DFT results

When Zn2GeSiN4 [Pc] is calculated with PET-MAD-S 1.6+D3(BJ) (machine-learned potential), the shear modulus (VRH average) is 112.4 GPa, the VRH-averaged elastic modulus E is 282.9 GPa and the largest normal-mode wavenumber at the simulation cell's Brillouin-zone center is 870.8 cm⁻¹.